Calculated properties

TlKRb2F4 in P2/m, no. 10; r2SCAN meta-GGA; calculated direct gap E_g^dir 4.60 eV; calculated SOC-corrected band gap 4.24 eV
ZnHg2Se3 in Cc, no. 9; GW (G₀W₀@HSE06); calculated direct gap E_g^dir 0.77 eV; renormalisation factor Z at the valence-band maximum 0.75; spectral weight of the quasiparticle peak at the CBM 0.78
manganese disulfate (Mn(SO4)2) in R3, no. 146; HSE06 hybrid DFT; calculated direct gap E_g^dir 1.86 eV
Bi3FeO6 in Cmc21; HSE06 hybrid DFT; calculated direct gap E_g^dir 3.42 eV; calculated SOC-corrected band gap 2.92 eV